{"compound": "pre-reactive complex of the abstraction RuH₂(PF₃)₄ + H → RuH(PF₃)₄ + H₂ in the gas phase", "system": "multiplicity = 2", "method": "PBE0-D3(BJ)//ωB97X-D3(BJ)", "remark": "not checked against measurements", "enthalpy at 298 K relative to the separated reactants [kJ/mol]": -0.5}